Calculated properties

Within transition-state theory on ωB97M-V//r2SCAN+rVV10 (no better than guessing on published processes), the initial uptake of B2H6 with no inhibitor on H-passivated Si(100)-2×1 surface (one H per dimer atom) relative to amorphous SiO2 with 4.1 OH groups per nm² (under 10 Pa of precursor) (remark: r2SCAN+rVV10 missed its lab check on sticking probabilities; first steps on ideal surfaces, not a film's selectivity; one patch of a glass that a learned potential made; the slab has a lower form; this approach missed its lab check on selectivity; uptake on H-terminated Si may be too low) is found to have a log10 of the ratio of the uptake rate on H-terminated Si to that on SiO2 at 400 °C of -5.3, a log10 of the ratio of the uptake rate on H-terminated Si to that on SiO2 at 500 °C of -4.4 and a log10 of the ratio of the uptake rate on H-terminated Si to that on SiO2 at 600 °C of -3.7.